DFT results

compound	space group	theory	remark	energy per atom referenced to the Pmm2 atomic arrangement [meV/atom]
tetragonal MgHg2ZnSe4	I-42m	PBE	doubtful: it includes the strain energy of another functional's geometry	3.623
Pb2ZrSnO6	I4mm	HSE06	doubtful: it includes the strain energy of another functional's geometry	-12.21